Relaxed structures from a DFT study of SiH2Cl adsorbed on Si-terminated tetragonal WSi2(112) precovered with 12.9 O per nm²

They can include metastable forms and reference structures, such as a clean host or a free molecule. Learned potentials proposed many of the starting structures, and made any amorphous part.

A slab (ClH2O16Si61W24), relaxed in rev-vdW-DF2 with the first 48 atoms held:
104
Lattice="12.8777 0 0 -3.2607 9.6582 0 0 0 25" pbc="T T F"
Si 3.079 3.092 6
Si 9.518 3.092 6
Si -0.154 6.311 6
Si 6.285 6.311 6
Si 3.051 9.531 6
Si 9.49 9.531 6
Si 5.51 2.3 6.67
Si 11.949 2.3 6.67
Si 2.276 5.519 6.67
Si 8.715 5.519 6.67
Si -0.957 8.739 6.67
Si 5.482 8.739 6.67
W 1.479 1.485 7.322
W 7.918 1.485 7.322
W 4.685 4.705 7.322
W 11.124 4.705 7.322
W 1.451 7.924 7.322
W 7.89 7.924 7.322
Si 3.887 0.671 7.973
Si 10.326 0.671 7.973
Si 0.654 3.89 7.973
Si 7.093 3.89 7.973
Si 3.86 7.109 7.973
Si 10.299 7.109 7.973
Si 3.085 3.098 8.643
Si 9.524 3.098 8.643
Si -0.148 6.317 8.643
Si 6.29 6.317 8.643
Si 3.057 9.537 8.643
Si 9.496 9.537 8.643
W 5.493 2.283 9.294
W 11.932 2.283 9.294
W 2.26 5.503 9.294
W 8.699 5.503 9.294
W -0.973 8.722 9.294
W 5.465 8.722 9.294
Si 1.462 1.468 9.946
Si 7.901 1.468 9.946
Si 4.668 4.688 9.946
Si 11.107 4.688 9.946
Si 1.435 7.907 9.946
Si 7.874 7.907 9.946
Si 3.893 0.676 10.616
Si 10.332 0.676 10.616
Si 0.66 3.896 10.616
Si 7.099 3.896 10.616
Si 3.866 7.115 10.616
Si 10.304 7.115 10.616
W 9.525 3.083 11.183
W -0.16 6.328 11.188
W 6.276 6.325 11.223
W 3.064 9.53 11.183
W 9.498 9.536 11.213
W 3.106 3.122 11.252
Si 5.534 2.293 12.015
Si 8.705 5.567 12.019
Si 11.849 2.215 12.07
Si 2.15 5.487 12.055
Si -0.973 8.829 12.065
Si 5.376 8.664 12.154
Si 8.07 1.474 12.549
Si 4.906 4.629 12.493
Si 11.177 4.758 12.534
Si 1.579 7.952 12.545
Si 8.032 7.958 12.603
Si 1.654 1.595 12.67
W 7.246 3.839 13.126
W 10.41 7.125 13.134
W 10.314 0.548 13.242
W 4.047 0.674 13.184
W 0.52 3.876 13.175
W 3.792 6.937 13.261
O 6.053 0.625 14.459
O 9.137 3.877 14.471
O -0.509 7.084 14.552
Si -0.686 2.271 14.68
Si 6.875 5.65 14.693
O 12.383 0.577 14.802
O 3.19 5.843 14.762
O 5.831 6.927 14.785
Si 9.656 5.476 14.91
Si -2.762 8.869 14.903
Si 6.677 2.175 14.982
Si 9.5 2.256 14.966
Si 0.096 8.656 14.972
Si 3.011 8.688 14.991
Si 3.906 2.316 15.105
Si 2.024 4.655 15.057
Si -0.389 5.446 15.07
Si 5.982 8.641 15.188
O 8.195 5.967 15.656
O -1.355 9.186 15.742
O 10.949 2.521 15.779
O 2.916 3.426 15.764
O 1.547 8.415 15.815
O 8.087 1.988 15.86
O 5.333 2.55 15.915
O 11.002 5.303 15.871
O 4.43 8.796 15.864
O 0.906 5.33 16.123
H 8.973 8.369 16.402
Si 7.534 8.45 17.029
H 7.446 7.252 17.909
Cl 10.837 0.454 18.242

A slab (ClH2O16Si61W24), relaxed in rev-vdW-DF2 with the first 48 atoms held:
104
Lattice="12.8777 0 0 -3.2607 9.6582 0 0 0 25" pbc="T T F"
Si 3.079 3.092 6
Si 9.518 3.092 6
Si -0.154 6.311 6
Si 6.285 6.311 6
Si 3.051 9.531 6
Si 9.49 9.531 6
Si 5.51 2.3 6.67
Si 11.949 2.3 6.67
Si 2.276 5.519 6.67
Si 8.715 5.519 6.67
Si -0.957 8.739 6.67
Si 5.482 8.739 6.67
W 1.479 1.485 7.322
W 7.918 1.485 7.322
W 4.685 4.705 7.322
W 11.124 4.705 7.322
W 1.451 7.924 7.322
W 7.89 7.924 7.322
Si 3.887 0.671 7.973
Si 10.326 0.671 7.973
Si 0.654 3.89 7.973
Si 7.093 3.89 7.973
Si 3.86 7.109 7.973
Si 10.299 7.109 7.973
Si 3.085 3.098 8.643
Si 9.524 3.098 8.643
Si -0.148 6.317 8.643
Si 6.29 6.317 8.643
Si 3.057 9.537 8.643
Si 9.496 9.537 8.643
W 5.493 2.283 9.294
W 11.932 2.283 9.294
W 2.26 5.503 9.294
W 8.699 5.503 9.294
W -0.973 8.722 9.294
W 5.465 8.722 9.294
Si 1.462 1.468 9.946
Si 7.901 1.468 9.946
Si 4.668 4.688 9.946
Si 11.107 4.688 9.946
Si 1.435 7.907 9.946
Si 7.874 7.907 9.946
Si 3.893 0.676 10.616
Si 10.332 0.676 10.616
Si 0.66 3.896 10.616
Si 7.099 3.896 10.616
Si 3.866 7.115 10.616
Si 10.304 7.115 10.616
W 9.525 3.084 11.183
W -0.157 6.324 11.191
W 6.274 6.331 11.211
W 3.068 9.523 11.182
W 9.497 9.537 11.216
W 3.104 3.123 11.252
Si 5.541 2.3 12.02
Si 2.153 5.484 12.05
Si 8.681 5.568 12.033
Si -0.963 8.821 12.049
Si 11.847 2.215 12.066
Si 5.38 8.685 12.082
Si 8.053 1.503 12.55
Si 4.926 4.635 12.519
Si 11.169 4.748 12.54
Si 1.591 7.948 12.55
Si 8.03 7.948 12.604
Si 1.65 1.59 12.659
W 10.414 7.123 13.116
W 10.312 0.549 13.245
W 4.05 0.671 13.173
W 7.226 3.849 13.152
W 0.514 3.868 13.177
W 3.836 6.958 13.266
O 6.01 0.623 14.448
O 9.136 3.87 14.468
O -0.517 7.085 14.543
Si -0.723 2.259 14.703
O 3.196 5.831 14.742
O 5.846 6.929 14.715
Si 5.661 8.592 14.734
Si -2.705 8.943 14.729
O 12.324 0.539 14.834
Si 9.634 5.481 14.918
Si 6.656 2.176 14.982
Si 9.484 2.258 14.986
Si 2.021 4.657 15.044
Si 0.082 8.656 14.95
Si 2.943 8.686 14.984
Si 3.885 2.296 15.091
Si -0.393 5.446 15.065
Si 6.718 5.484 15.168
O 2.891 3.407 15.741
O 8.258 5.968 15.696
O -1.373 9.225 15.682
O 10.925 2.496 15.823
O 11.007 5.297 15.848
O 1.506 8.411 15.83
O 4.384 8.818 15.819
O 8.064 1.979 15.863
O 5.302 2.521 15.931
O 0.91 5.338 16.111
Si 5.793 5.128 17.324
H 4.325 4.921 17.415
H 6.547 4.084 18.069
Cl 6.2 6.968 18.236

A slab (ClH2O16Si61W24), relaxed in rev-vdW-DF2 with the first 48 atoms held:
104
Lattice="12.8777 0 0 -3.2607 9.6582 0 0 0 25" pbc="T T F"
Si 3.079 3.092 6
Si 9.518 3.092 6
Si -0.154 6.311 6
Si 6.285 6.311 6
Si 3.051 9.531 6
Si 9.49 9.531 6
Si 5.51 2.3 6.67
Si 11.949 2.3 6.67
Si 2.276 5.519 6.67
Si 8.715 5.519 6.67
Si -0.957 8.739 6.67
Si 5.482 8.739 6.67
W 1.479 1.485 7.322
W 7.918 1.485 7.322
W 4.685 4.705 7.322
W 11.124 4.705 7.322
W 1.451 7.924 7.322
W 7.89 7.924 7.322
Si 3.887 0.671 7.973
Si 10.326 0.671 7.973
Si 0.654 3.89 7.973
Si 7.093 3.89 7.973
Si 3.86 7.109 7.973
Si 10.299 7.109 7.973
Si 3.085 3.098 8.643
Si 9.524 3.098 8.643
Si -0.148 6.317 8.643
Si 6.29 6.317 8.643
Si 3.057 9.537 8.643
Si 9.496 9.537 8.643
W 5.493 2.283 9.294
W 11.932 2.283 9.294
W 2.26 5.503 9.294
W 8.699 5.503 9.294
W -0.973 8.722 9.294
W 5.465 8.722 9.294
Si 1.462 1.468 9.946
Si 7.901 1.468 9.946
Si 4.668 4.688 9.946
Si 11.107 4.688 9.946
Si 1.435 7.907 9.946
Si 7.874 7.907 9.946
Si 3.893 0.676 10.616
Si 10.332 0.676 10.616
Si 0.66 3.896 10.616
Si 7.099 3.896 10.616
Si 3.866 7.115 10.616
Si 10.304 7.115 10.616
W 3.08 3.092 11.225
W 9.513 3.083 11.187
W -0.142 6.318 11.219
W 6.277 6.315 11.194
W 3.059 9.525 11.2
W 9.493 9.538 11.223
Si 11.85 2.235 12.049
Si 5.489 2.324 11.994
Si 8.68 5.555 12.014
Si -0.979 8.801 12.048
Si 2.227 5.438 12.131
Si 5.421 8.674 12.063
Si 8.033 1.48 12.536
Si 4.8 4.698 12.519
Si 11.164 4.754 12.539
Si 1.577 1.594 12.627
Si 1.613 7.957 12.566
Si 7.991 7.964 12.568
W 7.196 3.847 13.123
W 10.363 7.12 13.127
W 10.296 0.582 13.22
W 3.977 0.702 13.182
W 0.5 3.901 13.213
W 3.944 6.972 13.283
O 5.846 0.725 14.491
O 9.063 3.865 14.494
O -0.653 7.116 14.563
Si 12.049 2.281 14.687
Si 6.886 5.638 14.688
O 5.843 6.909 14.666
Si -2.878 8.958 14.675
O 12.143 0.539 14.794
Si 2.481 8.761 14.78
Si 9.61 5.47 14.921
O 3.171 5.991 14.893
Si -0.15 8.721 14.948
Si 9.406 2.241 14.97
Si 6.566 2.251 14.974
Si 5.822 8.661 14.988
Si 3.792 2.401 15.078
Si 2.008 4.833 15.085
Si -0.45 5.472 15.088
O 4.074 8.457 15.087
O 2.792 3.498 15.736
O 8.166 5.975 15.682
O -1.585 9.276 15.676
O 7.968 1.921 15.825
O 10.827 2.495 15.833
O 5.219 2.656 15.892
O 10.949 5.29 15.884
O 1.268 8.463 15.87
O 0.838 5.429 16.144
Si 6.623 8.542 17.246
H 8.113 8.65 17.242
H 6.216 7.221 17.811
Cl 9.132 0.374 18.459

A slab (ClH2O16Si61W24), relaxed in rev-vdW-DF2 with the first 48 atoms held:
104
Lattice="12.8777 0 0 -3.2607 9.6582 0 0 0 25" pbc="T T F"
Si 3.079 3.092 6
Si 9.518 3.092 6
Si -0.154 6.311 6
Si 6.285 6.311 6
Si 3.051 9.531 6
Si 9.49 9.531 6
Si 5.51 2.3 6.67
Si 11.949 2.3 6.67
Si 2.276 5.519 6.67
Si 8.715 5.519 6.67
Si -0.957 8.739 6.67
Si 5.482 8.739 6.67
W 1.479 1.485 7.322
W 7.918 1.485 7.322
W 4.685 4.705 7.322
W 11.124 4.705 7.322
W 1.451 7.924 7.322
W 7.89 7.924 7.322
Si 3.887 0.671 7.973
Si 10.326 0.671 7.973
Si 0.654 3.89 7.973
Si 7.093 3.89 7.973
Si 3.86 7.109 7.973
Si 10.299 7.109 7.973
Si 3.085 3.098 8.643
Si 9.524 3.098 8.643
Si -0.148 6.317 8.643
Si 6.29 6.317 8.643
Si 3.057 9.537 8.643
Si 9.496 9.537 8.643
W 5.493 2.283 9.294
W 11.932 2.283 9.294
W 2.26 5.503 9.294
W 8.699 5.503 9.294
W -0.973 8.722 9.294
W 5.465 8.722 9.294
Si 1.462 1.468 9.946
Si 7.901 1.468 9.946
Si 4.668 4.688 9.946
Si 11.107 4.688 9.946
Si 1.435 7.907 9.946
Si 7.874 7.907 9.946
Si 3.893 0.676 10.616
Si 10.332 0.676 10.616
Si 0.66 3.896 10.616
Si 7.099 3.896 10.616
Si 3.866 7.115 10.616
Si 10.304 7.115 10.616
W 3.066 3.11 11.24
W 9.513 3.112 11.186
W -0.131 6.295 11.208
W 6.284 6.32 11.214
W 3.057 9.518 11.198
W 9.504 9.535 11.239
Si 11.842 2.243 11.982
Si 5.466 2.318 12.033
Si 8.679 5.567 12.049
Si -0.976 8.739 12.04
Si 5.394 8.674 12.043
Si 2.218 5.455 12.159
Si 1.621 1.472 12.503
Si 7.979 1.524 12.507
Si 4.798 4.73 12.549
Si 1.604 7.924 12.539
Si 11.23 4.734 12.556
Si 8.027 8.014 12.636
W 10.219 0.667 13.122
W 7.166 3.858 13.138
W 3.981 0.62 13.17
W 10.395 7.095 13.187
W 0.574 3.783 13.284
W 3.925 7.058 13.298
O -0.596 6.978 14.485
O 5.875 0.603 14.566
O 9.036 3.828 14.555
O -0.067 2.613 14.729
Si 6.884 5.668 14.696
O 5.838 6.965 14.71
Si 5.954 8.722 14.689
Si 6.454 2.206 14.943
Si 3.702 2.342 14.911
Si 9.611 5.42 14.939
Si -0.013 8.562 14.911
Si 11.663 1.428 15.024
Si 9.277 2.188 15.001
Si 2.773 8.629 14.96
Si 2.043 5.028 15.073
Si -0.461 5.389 15.088
O 3.248 6.094 15.052
Si -2.719 8.719 15.096
O 2.606 3.481 15.33
O 8.173 5.975 15.695
O 12.456 0.173 15.801
O 7.828 1.895 15.84
O 5.066 2.66 15.799
O 1.367 8.267 15.782
O 10.967 5.15 15.886
O -1.298 8.952 15.907
O 10.544 2.109 16.087
O 0.829 5.392 16.154
Si 5.692 8.859 17.056
Cl 3.583 8.674 17.328
H 6.244 7.628 17.696
H 9.346 0.419 17.798
